First-principles data

Q: What does DFT-r2SCAN give for Si at the Ga position (Si_Ga) in GaAl3As2Sb2 (space group P-4m2) (1/4 substitution)?
A: The substitution energy is 1.72 eV.

Q: What does MS1 give for the (100) surface of Fe5Pt5Pd2 (space group C2/m) (6.0 Å film) (remark: doubtful: it includes the strain energy of another functional's geometry)?
A: The surface energy is 2.38 J/m2.

Q: What does DFT-r2SCAN give for Co at the Si position (Co_Si) in disilicon dinitride oxide (Si2N2O) (space group Cmc2_1) (1/16 substitution)?
A: The net spin moment of the cell is 5 μB and the largest spin moment on one atom is 2.967 μB.

Q: What does PET-OMat-S (machine-learned potential) give for Sc4Y4As4Bi3Sb (space group R3m)?
A: The bulk modulus is 65 GPa.

Task: estimate the optB88-vdW result for Ti substituting for Zr in Mg2ZrIr3 (space group P2/m) (1 in 8).
Answer: density of states within about 0.4 eV of the Fermi level 0.312 states/eV per atom

Q: What does DFT-r2SCAN give for NbW2Rh3Al6 (space group Cmmm)?
A: The transverse speed of sound in a polycrystal is 2.945 km/s and the elastic Debye temperature is 402.8 K.

Q: What does DFT-r2SCAN give for HfZr2Ti2N5 (space group I4mm)?
A: The density of states within about 0.4 eV of the Fermi level is 0.399 states/eV per atom.

Q: What does DFT-HSE06 give for rutile tin dioxide (101) (thickness t = 10.7 Å)?
A: The mean distance to the nearest neighbour is 2.020 Å, the distance between the film's outermost nuclei is 9.607 Å and the shortest distance between two atoms is 1.961 Å.

Q: What does DFT-HSE06 give for a film, in (001) orientation, of MoCo2 (~8 Å thick ({0001} of the parent hexagonal lattice))?
A: The theoretical band gap is 0.00 eV.

Q: What does PET-OMat-S (machine-learned potential) give for Bi substituting for Sc (site 1 of 3) in Y3Sc5S8 (space group R-3m) (1 in 10)?
A: The substitution energy is 3.79 eV.

Task: estimate the DFT-HSE06 result for Zr5Ni2 (001) (space group C2/c) (thickness t = 9.3 Å).
Answer: density of states within about 0.2 eV of the Fermi level 0.773 states/eV per atom

Q: What does DFT-r2SCAN give for substitutional Mo (Mo_Ir) in iridium (Ir) (1/27 substitution)?
A: The substitution energy is -1.59 eV.

Q: What does r²SCAN+D3(BJ)-ATM give for La at the Sr position (La_Sr) in Sr3MoO6 (space group R-3) (1/12 substitution) (remark: doubtful: it includes the strain energy of another functional's geometry)?
A: The substitution energy is -1.03 eV.

Q: What does MACE-MPA-0 (machine-learned potential) give for Sn substituting for Ru (site 2 of 2) in 6H-BaRuO3 (space group P63/mmc) (1 in 6)?
A: The substitution energy is -1.64 eV.

Q: What does DFT (LDA) give for Ge substituting for Sn in Ta3Sn (space group Pm-3n) (1 in 8) (remark: doubtful: it includes the strain energy of another functional's geometry)?
A: The substitution energy is -0.42 eV.

Q: What does DFT-HSE06 give for RbScTe2 (space group R3m)?
A: The theoretical widest gap near the Fermi level is 1.727 eV and the theoretical gap between filled and empty levels is 1.727 eV.

Task: estimate the DFT-r2SCAN result for a neutral missing Ag atom (V_Ag) in Ca5Ag (space group C2/m) (calculated in a cell of 36 atoms).
Answer: mean outward shift of the defect site's first shell of neighbours 0.023 Å and largest shift of a host atom 0.164 Å

Q: What does DFT (LDA) give for MnFeSnF6 (space group C2)?
A: The largest spin moment on one atom is 4.565 μB.

Task: estimate the DFT-PBEsol result for B at the Ge position (B_Ge) in Sr3GeO5 (space group I4/mcm) (1/4 substitution).
Answer: substitution energy -0.22 eV

Task: estimate the DFT-r2SCAN result for a neutral missing In atom (V_In) (next to 6 In, 4 Ti and 2 Zr) in ZrTi2In5 (space group I4/mmm) (calculated in a cell of 32 atoms).
Answer: mean outward shift of the defect site's first shell of neighbours -0.051 Å and largest shift of a host atom 0.137 Å

Task: estimate the DFT-PBEsol result for Si at the C position (Si_C) in Yb2CN2O2 (space group P-3m1) (1/4 substitution).
Answer: density of states within about 0.4 eV of the Fermi level 3.241 states/eV per atom

Task: estimate the HSE12 result for VTaMo2O10 (space group P4mm).
Answer: largest spin moment on one atom 0.889 μB

Task: estimate the DFT-HSE06 result for a neutral missing Y atom (V_Y) (site 1 of 2) in NaY2AgSe4 (space group P2/m) (calculated in a cell of 32 atoms) (remark: doubtful: a hybrid seldom loses a moment, so this one has probably kept a false state from its start).
Answer: theoretical widest gap near the Fermi level 1.974 eV, theoretical gap between filled and empty levels 0.000 eV, net spin moment of the cell 0.000 μB and largest spin moment on one atom 0.000 μB

Q: What does DFT-r2SCAN give for SrCuGa6 (space group P4/mmm)?
A: The density of states within about 0.4 eV of the Fermi level is 0.227 states/eV per atom.